GGA-PBEsol run on LaAg2Zn in R-3m finished: volume = 21.8 Å³/atom
MACE-MPA-0 (machine-learned potential) run on ZnAgSrSi2 in I-4m2 finished: volume = 20.0 Å³/atom
r2SCAN+SOC run on CaPtP in P213 finished: volume = 20.1 Å³/atom
SevenNet-0 (machine-learned potential) run on Ga4Pt6CaSr in P6/mmm finished: volume = 18.7 Å³/atom